DFT results

1. Na2S2O7 in P-1, neutral O vacancy (site 2 of 7), 44-atom cell, from the pure elements: HSE06 formation enthalpy 2.53 eV
2. Br2FKSn in #11, neutral interstitial fluorine, 30-atom cell, from the pure elements: r²SCAN+D3(BJ) formation enthalpy -1.71 eV
3. Mg5Ni3O8 in #166, neutral magnesium vacancy (site 3 of 3), 32-atom cell, from the pure elements: BEEF-vdW (remark: doubtful: it includes the strain energy of another functional's geometry) formation enthalpy 4.61 eV
4. CoAl6Ge2 in P31m, neutral Ge vacancy, 27-atom cell, from the pure elements: vdW-DF2 (remark: doubtful: it includes the strain energy of another functional's geometry) formation enthalpy 0.20 eV
5. In2La6O in #225, neutral lanthanum on the indium site, 36-atom cell, from the pure elements: HSE06 (remark: doubtful: it includes the strain energy of another functional's geometry) formation enthalpy 2.57 eV
6. Au3In2Pd4 in #12, neutral indium vacancy, 36-atom cell, from the pure elements: HSE06 (remark: doubtful: it includes the strain energy of another functional's geometry) formation enthalpy 2.98 eV
7. S3Sb2, neutral antimony vacancy (site 2 of 2) in a sheet, 30-atom cell, S-rich: PBEsol formation enthalpy 1.62 eV
8. Ga8P2As3Sb3 in P3m1, neutral Sb-on-As antisite (site 2 of 3), 48-atom cell, from the pure elements: TM (remark: doubtful: it includes the strain energy of another functional's geometry) formation enthalpy 0.39 eV
9. InBi4Se7 in P-3m1, neutral Bi vacancy (site 2 of 2), 36-atom cell, from the pure elements: optPBE-vdW (remark: doubtful: it includes the strain energy of another functional's geometry) formation enthalpy 2.15 eV
10. C2Co6GaMg in #225, neutral carbon vacancy, 40-atom cell, from the pure elements: HSE06 (remark: doubtful: it includes the strain energy of another functional's geometry) formation enthalpy -0.98 eV
11. Al2PAs in P-4m2, neutral P vacancy, 32-atom cell, from the pure elements: PBEsol (remark: doubtful: the cell's symmetry or starting geometry may have kept it from a lower structure) formation enthalpy 4.21 eV
12. Ag3K3Sb2 in #166, neutral antimony vacancy, 32-atom cell, from the pure elements: r²SCAN formation enthalpy 2.76 eV
13. MoRuTaTi in #216, neutral tantalum on the titanium site, 32-atom cell, from the pure elements: HSE06 (remark: doubtful: it includes the strain energy of another functional's geometry) formation enthalpy -0.23 eV
14. Ir7Zn in #225, neutral iridium vacancy (next to 12 Ir), 32-atom cell, Zn-rich: PET-MAD-S 1.6 (machine-learned potential) formation enthalpy 2.81 eV
15. Pt3W in #59, neutral platinum vacancy (site 2 of 2), 32-atom cell, W-rich: r²SCAN formation enthalpy 1.39 eV
16. Al3Zn3Zr2 in #47, neutral zinc on the zirconium site, 32-atom cell, from the pure elements: r²SCAN formation enthalpy 3.28 eV